DFT results

Crystal, Case, Theory, Remark, Result
amorphous indium zinc oxide with an atomic In:Zn ratio of 1:1, "O atom (bonded to 4 In at 2.11 to 2.18 Å), defect-free, quenched sample 2", r²SCAN with semicore states, "such values missed their lab check; a learned potential made the glass; the sign means little, as η is near 1", quadrupole coupling C_Q of ¹⁷O -1.39 MHz
melt-quenched amorphous InGaZnO4 (quench rate 270 K/ps), "O atom (bonded to 2 In, 1 Ga and 1 Zn; 3.35 Å from the defect) at an O vacancy holding one H (charge +1; as H on metal; the missing O was bonded to 2 In, 1 Ga and 1 Zn; nearest metals Ga at 1.8 Å, In at 2.2 Å, In at 2.3 Å, Zn at 2.4 Å and In at 3.6 Å)", LAK on r²SCAN geometries, such values missed their lab check; a learned potential made the glass, quadrupole coupling C_Q of ¹⁷O 0.66 MHz
"amorphous multicomponent oxide with In, Ga and Zn cations in a mole ratio of 1:1:2", "O atom (bonded to 1 Ga and 2 Zn; 3.81 Å from the defect) at an O vacancy holding two H (charge 0; as two H on metals; the missing O was bonded to 2 In and 2 Zn; nearest metals Zn at 2.1 Å, Zn at 2.2 Å, In at 2.2 Å, In at 2.5 Å and Zn at 3.5 Å)", HSE06 on r²SCAN geometries, such values missed their lab check; a learned potential made the glass, quadrupole coupling C_Q of ¹⁷O 4.59 MHz
amorphous indium zinc oxide with an atomic In:Zn ratio of 1:3, "O atom (of a hydroxyl; neighbours Zn at 2.00 Å (which has 4 O), Zn at 2.17 Å (4 O), In at 2.33 Å (4 O); H at 0.977 Å; 0.98 Å from the defect) at interstitial H (charge -1; as a hydroxyl; nearest metals Zn at 2.4 Å, Zn at 2.5 Å, Zn at 2.6 Å, Zn at 2.6 Å and Zn at 2.7 Å)", HSE06 on r²SCAN geometries, "such values missed their lab check; a learned potential made the glass; it may ionize in a larger cell; metals trap two of the electrons, and in HSE06 such forms are almost never as stable as charge +1", quadrupole coupling C_Q of ¹⁷O -5.71 MHz; field-gradient asymmetry η 0.39
amorphous In-Ga-Zn oxide (In:Ga:Zn = 4:2:3), "O atom (bonded to 2 In, 1 Ga and 1 Zn; to 2 In and 1 Zn without the defect; 3.60 Å from the defect) at interstitial H (charge -1; as a hydroxyl; nearest metals In at 2.3 Å, In at 2.5 Å, Zn at 2.5 Å, In at 2.6 Å and In at 2.8 Å)", LAK on r²SCAN geometries, "such values missed their lab check; a learned potential made the glass; metals trap two of the electrons, and in HSE06 such forms are almost never as stable as charge +1", quadrupole coupling C_Q of ¹⁷O 1.89 MHz
amorphous In2O3, "O atom (bonded to 3 In; 3.67 Å from the defect) at an O vacancy holding one H (charge +1; as H on metal; the missing O was bonded to 4 In; nearest metals In at 2.2 Å, In at 2.2 Å, In at 2.4 Å, In at 2.6 Å and In at 3.6 Å)", HSE06 on r²SCAN geometries, such values missed their lab check; a learned potential made the glass; includes a lasting rearrangement of the glass, quadrupole coupling C_Q of ¹⁷O 5.23 MHz
amorphous gallium zinc oxide with an atomic Ga:Zn ratio of 5:1, "O atom (bonded to 2 Ga and 1 Zn; 3.69 Å from the defect) at an O vacancy (charge 0; the missing O was bonded to 2 Ga and 1 Zn; nearest metals Ga at 1.6 Å, Ga at 1.8 Å, Zn at 2.5 Å, Ga at 3.0 Å and Ga at 3.3 Å)", HSE06 on r²SCAN geometries, such values missed their lab check; a learned potential made the glass, quadrupole coupling C_Q of ¹⁷O 5.53 MHz
"amorphous multicomponent oxide with In, Ga and Zn cations in a mole ratio of 2:2:1", "O atom (bonded to 2 In and 1 Ga at 1.86 to 2.16 Å), defect-free, quenched sample 2", LAK on r²SCAN geometries, such values missed their lab check; a learned potential made the glass, quadrupole coupling C_Q of ¹⁷O 4.21 MHz